DFT results

| Crystal | Symmetry | Case | Functional | Volume [Å³ per atom] |
|---|---|---|---|---|
| NaScO2 | R-3m | at 12 GPa | r2SCAN | 14 |
| W3N2 | R-3m | - | HSE06 | 11 |